First-principles data

compound  symmetry  system  functional  result
α-quartz GeO2  P3221  (0001) surface, 9.5 Å film  GGA-PBEsol  electron affinity (EA) 4.90 eV
Ag3AlCu3Sn  Pm, monoclinic  Zn atom occupying a Cu lattice site (site 1 of 3), 1 out of 12  GGA-PBE  lattice parameter a 4.840 Å; unit-cell parameter b 4.449 Å; c 6.016 Å; mean dopant–neighbour distance over the 12 closest atoms 2.898 Å; volumetric strain based on volume per atom 0.762 %
Hf3SSe5  Cm  -  GGA-PBE  directional harmonic mean hole mass ⟨1/mh*⟩⁻¹ 0.261 m₀
Ag3In4Sb  Pm, monoclinic  -  r²SCAN  heat of formation 0.02 eV per atom